{"formula": "amorphous InGaZnO4 of low density (5.24 g/cm³)", "case": "13 O atoms (those within 4 Å of the defect) at interstitial H (charge -1; as H on metal; nearest metals Ga at 1.5 Å, Zn at 2.7 Å, Ga at 2.8 Å, Ga at 3.0 Å and In at 3.0 Å)", "xc": "r2SCAN", "remark": "not checked against measurements; a learned potential made the glass; usually not the lowest form at this charge; without the cell's charged background, about 0.2 eV higher per unit of positive charge", "mean initial-state O 1s binding-energy shift (relative to the same atoms without the defect) [eV]": 0.09}